CaVMoO6 (Cc) | r2SCAN+U shifted to the HSE06 gap | theoretical E_onset − Eg 0.05 eV | direct absorption onset at α = 10 μm⁻¹ 4.78 eV | direct absorption coefficient at 589 nm 0.00 per μm | ideal PCE at 0.5 μm absorber thickness (direct transitions only) 8.7 %
Li2Tl2NpTe4 (C2/m) | r2SCAN+rVV10 shifted to the HSE06 gap | theoretical E_onset − Eg 0.21 eV | direct absorption onset at α = 10 μm⁻¹ 1.67 eV | direct absorption coefficient at 589 nm 21 per μm | ideal PCE at 0.5 μm absorber thickness (direct transitions only) 26.5 %
Na2CeYTe4 (P2/m) | r2SCAN+rVV10 shifted to the HSE06 gap | theoretical E_onset − Eg 1.05 eV | direct absorption onset at α = 10 μm⁻¹ 3.53 eV | direct absorption coefficient at 589 nm 0.57 per μm | ideal PCE at 0.5 μm absorber thickness (direct transitions only) 8.8 %
WMo3Se2S6 (P-6m2) | r2SCAN+rVV10 shifted to the HSE06 gap | theoretical E_onset − Eg 0.80 eV | direct absorption onset at α = 10 μm⁻¹ 2.14 eV | ideal PCE at 0.5 μm absorber thickness (direct transitions only) 13.7 %